Simulation summary

We ran PBEsol on BiSbOS$_2$ (space group Ima2) and found that its m$_e$* is 0.33 m0. When NiAs-type nickel monosulfide is calculated with PBEsol, the lowest Γ-point phonon frequency excluding acoustic modes (imaginary reported as negative) is 93.56 cm^-1. We ran r²SCAN on CaNiGa2 (space group Cmcm) (on the lattice of CaZnGa2) and found that its ρ(300 K) is 30.6 uOhm cm. We ran PET-OMat-S (machine-learned potential) on Sn2Cd3SSe4 (space group Imm2) (on the lattice of Zn2Cd3SSe4) (remark: without LO-TO splitting) and found that its highest Γ-point phonon frequency is 282 cm^-1.